An O atom (bonded to 3 Ga; 2.74 Å from the defect) at an O vacancy (charge +2; the missing O was bonded to 3 Ga; nearest metals Ga at 2.1 Å, Ga at 2.2 Å, Ga at 3.0 Å, Ga at 3.1 Å and Ga at 3.3 Å) in amorphous Ga₂O₃ was studied in LAK on r²SCAN geometries (remark: such values missed their lab check; a learned potential made the glass), where its ¹⁷O QCC (C_Q) equals 3.91 MHz.
Within r2SCAN meta-GGA, an O atom (bonded to 4 Zn; 3.13 Å from the defect) at an O vacancy (charge 0; the missing O was bonded to 1 In and 3 Zn; nearest metals Zn at 1.3 Å, Zn at 1.5 Å, Zn at 2.1 Å, In at 2.6 Å and In at 3.4 Å) in indium zinc oxide (amorphous, 1 In per 5 Zn) (remark: such values missed their lab check; a learned potential made the glass; includes a lasting rearrangement of the glass) is found to have a ¹⁷O QCC (C_Q) of -3.60 MHz and an asymmetry η_Q of the quadrupole coupling tensor of 0.80.
Within r2SCAN meta-GGA, an O atom (bonded to 3 Ga; 3.72 Å from the defect) at interstitial H (charge -1; as H on metal; nearest metals Ga at 1.6 Å, Ga at 1.9 Å, Ga at 2.6 Å, Ga at 2.9 Å and Ga at 3.0 Å) in indium gallium oxide (amorphous, 1 In per 5 Ga) (remark: such values missed their lab check; a learned potential made the glass; usually not the lowest form at this charge) is found to have a ¹⁷O QCC (C_Q) of 4.93 MHz and an asymmetry η_Q of the quadrupole coupling tensor of 0.67.
An O atom (bonded to 3 In and 1 Zn; 3.49 Å from the defect) at an O vacancy holding two H (charge +2; as one H on metal and a hydroxyl; the missing O was bonded to 3 In and 1 Ga; nearest metals Ga at 1.8 Å, In at 2.2 Å, In at 2.5 Å, In at 2.8 Å and In at 3.6 Å) in a-InGaZnO (In:Ga:Zn = 10:1:1) was studied in LAK on r²SCAN geometries (remark: such values missed their lab check; a learned potential made the glass; includes a lasting rearrangement of the glass), where its ¹⁷O QCC (C_Q) equals 3.18 MHz.